DFT results

MACE-MPA-0 (machine-learned potential) run on La2AgCu3As4 (space group P-4m2), neutral Cu vacancy (4-fold site), 30-atom cell, from the pure elements finished: formation enthalpy = -0.11 eV
r²SCAN-L run on TiSn₃S₅Se₃ (space group P1, No. 1), neutral point defect V_Sn (site 1 of 3), 24-atom cell, from the pure elements (remark: doubtful: it includes the strain energy of another functional's geometry) finished: formation enthalpy = 2.97 eV
PET-OMAD-S (machine-learned potential) run on CdZnSeTe (space group R3m), neutral Se vacancy, 28-atom cell, from the pure elements finished: formation enthalpy = 2.57 eV
GGA-PBEsol run on Zr₂Ta₃Si₄ (space group P2₁/c, No. 14), neutral point defect V_Ta (14-fold site), 36-atom cell, from the pure elements finished: formation enthalpy = 3.32 eV
vdW-DF-C09 run on La₂Ni₄AuSb₃ (space group P4̄m2, No. 115), neutral point defect Sbᵢ, 30-atom cell, from the pure elements (remark: doubtful: it includes the strain energy of another functional's geometry) finished: formation enthalpy = 2.36 eV
HSE06 run on Pd₆CuGa (space group P4/mmm, No. 123), neutral point defect Nᵢ, 32-atom cell, from the pure elements (remark: doubtful: it includes the strain energy of another functional's geometry) finished: formation enthalpy = 2.12 eV
PET-OMat-S (machine-learned potential) run on PtAuAl₄ (space group P4/mmm, No. 123), neutral point defect V_Al, 24-atom cell, from the pure elements finished: formation enthalpy = 1.87 eV
HSE06 run on PdAu (space group C2/m, No. 12), neutral point defect Hᵢ, 36-atom cell, Au-rich (remark: doubtful: it includes the strain energy of another functional's geometry) finished: formation enthalpy = -0.22 eV
GGA-PBEsol run on YAgZrS₄ (space group Imma, No. 74), neutral point defect V_S (next to 1 Ag, 1 Y and 2 Zr), 28-atom cell, from the pure elements finished: formation enthalpy = 3.40 eV
PBEsol+D3(BJ) run on SrLaIn (space group P63/mmc), neutral In-on-Sr antisite, 36-atom cell, from the pure elements (remark: doubtful: it includes the strain energy of another functional's geometry) finished: formation enthalpy = 0.27 eV
LDA run on Hf₃Rh₂Al₃ (space group P6̄2m, No. 189), neutral point defect Hf_Rh, 24-atom cell, from the pure elements (remark: doubtful: it includes the strain energy of another functional's geometry) finished: formation enthalpy = 3.31 eV
HSE06 run on Cu₇BiO₁₂ (space group Im3̄, No. 204), neutral point defect V_Cu (4-fold site), 40-atom cell, from the pure elements (remark: doubtful: it includes the strain energy of another functional's geometry) finished: formation enthalpy = 5.52 eV
SevenNet-l3i5 (machine-learned potential) run on Al₆P₃AsSb₂ (space group P3m1, No. 156), neutral point defect Sb_As, 48-atom cell, from the pure elements finished: formation enthalpy = 0.94 eV
N12 run on Cd₄ZnSe₂Te₃ (space group Imm2, No. 44), neutral point defect V_Cd (site 4 of 4), 30-atom cell, from the pure elements (remark: doubtful: it includes the strain energy of another functional's geometry) finished: formation enthalpy = 2.80 eV
r²SCAN run on CdSnSe₂ (space group P1̄, No. 2), neutral point defect Hᵢ, 24-atom cell, from the pure elements finished: formation enthalpy = 1.50 eV
TM run on Pb₅SSe₃Te (space group Cm, No. 8), neutral point defect Pb_Se (site 3 of 3), 30-atom cell, from the pure elements (remark: doubtful: it includes the strain energy of another functional's geometry) finished: formation enthalpy = 3.07 eV
GGA-PBEsol run on Zr₂Te (space group C2/m, No. 12), neutral point defect V_Zr (next to 5 Te and 8 Zr), 36-atom cell, Zr-rich finished: formation enthalpy = 1.93 eV
LDA run on Sc₅NCl₈ (space group C2/m, No. 12), neutral point defect V_Sc (6-fold site), 28-atom cell, from the pure elements (remark: doubtful: it includes the strain energy of another functional's geometry) finished: formation enthalpy = 2.65 eV
HSE06 run on Zr₄FeGa (space group P4/mcc, No. 124), neutral point defect Gaᵢ, 24-atom cell, from the pure elements (remark: doubtful: it includes the strain energy of another functional's geometry) finished: formation enthalpy = 0.05 eV
PET-OMat-S (machine-learned potential) run on Sc₄BiSe₂ (space group P2₁/m, No. 11), neutral point defect V_Sc (8-fold site), 28-atom cell, from the pure elements finished: formation enthalpy = 1.10 eV
HSE06 run on H₂Ti₆O₁₃ (space group C2/m, No. 12), neutral point defect V_Ti (site 3 of 3), 42-atom cell, from the pure elements (remark: doubtful: two programs disagree under PBEsol) finished: formation enthalpy = 13.61 eV
LDA run on ScHfPd4Ga2 (space group P-6m2), neutral O interstitial, 32-atom cell, from the pure elements (remark: doubtful: it includes the strain energy of another functional's geometry) finished: formation enthalpy = -3.60 eV
GGA-PBEsol run on In2Al4N3P3 (space group P1), neutral Al vacancy (site 1 of 4), 24-atom cell, from the pure elements finished: formation enthalpy = 0.65 eV
r²SCAN run on Cd3Hg2ZnTe6 (space group P1), neutral F interstitial, 36-atom cell, from the pure elements (remark: doubtful: it includes the strain energy of another functional's geometry) finished: formation enthalpy = -2.32 eV
MACE-MPA-0 (machine-learned potential) run on Ba2Pd3Ga4Sn (space group C222), neutral H interstitial, 30-atom cell, from the pure elements finished: formation enthalpy = -0.04 eV
PET-OMat-S (machine-learned potential) run on Ni₃InSn₂ (space group P6/mmm, No. 191), neutral point defect V_In, 36-atom cell, from the pure elements finished: formation enthalpy = 1.85 eV
GGA-PBEsol run on NiAu2Zn (space group P4/mmm), neutral N interstitial, 32-atom cell, from the pure elements finished: formation enthalpy = 1.99 eV
PBEsol+D3(BJ) run on BeO (space group P6₃/m, No. 176), neutral point defect Beᵢ, 36-atom cell, Be-rich (remark: doubtful: it includes the strain energy of another functional's geometry) finished: formation enthalpy = 2.28 eV
vdW-DF2 run on Rb₄CaBr₆ (space group R3̄c, No. 167), neutral point defect V_Ca, 44-atom cell, from the pure elements (remark: doubtful: it includes the strain energy of another functional's geometry) finished: formation enthalpy = 8.08 eV
MS-B86bl run on RhIn₂S₄ (space group Imma, No. 74), neutral point defect Inᵢ, 28-atom cell, from the pure elements (remark: doubtful: it includes the strain energy of another functional's geometry) finished: formation enthalpy = 1.13 eV
r²SCAN+D4 run on In₄GaP₂As₃ (space group P1, No. 1), neutral point defect V_As (site 3 of 3), 30-atom cell, from the pure elements finished: formation enthalpy = 2.95 eV
GGA-PBEsol run on Ti₅Co₆Cu (space group C2/m, No. 12), neutral point defect V_Ti (site 1 of 3), 24-atom cell, from the pure elements finished: formation enthalpy = 2.62 eV